Computed values

formula & space group & system & theory & remark & result \\
\hline
H-type La$_{2}$Si$_{2}$O$_{7}$ & - & $\mathrm{V_{O}}$ center, Wyck. 2i, x/a = 0.06, y/b = 0.98, z/c = 0.15 & DD-RSH-CAM & further charges may be stable & PL band width W(300 K) for electron capture by the +2 state 0.95 eV \\
KBOF$_{2}$ & P2$_{1}$/c, No. 14 & $\mathrm{Pr_{K}}$ center, Wyckoff position 4e at (0.35, 0.72, 0.85) & r2SCAN with HSE06 band edges & further charges may be stable & emission FWHM at room temperature for hole capture in charge state +1 0.78 eV \\
LiGaW$_{2}$O$_{8}$ & P2/c, No. 13 & $\mathrm{Si_{Ga}}$ center & r2SCAN with HSE06 band edges & further charges may be stable & emission FWHM at room temperature for hole capture in charge state 0 0.67 eV \\
1T-HfS2 & P-3m1 & Mo on Hf's site & r2SCAN+rVV10 with HSE06 band edges & further charges may be stable & emission FWHM at room temperature for hole capture in charge state -1 0.31 eV \\